Crystal, Symmetry, Case, Functional, Theoretical Eg [eV], experiment
Sb2GaP3, R3, -, r²SCAN, 0.00, -
chalcopyrite zinc tin nitride, -, -, r²SCAN+D3(BJ), 0.41, -
BAl3P3As, Pm, -, evGW0@r²SCAN, 1.65, -
lanthanum digermanide, I41/amd, fixed LaSi2 cell, HSE, 0.00, "unstrained LaGe2 (ThSi2 type (tI12), I41/amd): band gap 0 eV (a metal, no gap)"
RuCu2Al, Pmmm, -, LDA (VWN), 0.00, -
magnesium cadmium sulfide (MgCd2S3), P-3m1, under biaxial strain of +4.5% in the (0001) plane, HSE, 1.74, -
zirconium vanadium silicide (ZrVSi), P4/nmm, fixed NbVSi cell, LDA, 0.00, -
tantalum gallium phosphide (TaGaP), P4/nmm, fixed TaSiP cell, HSE, 0.00, -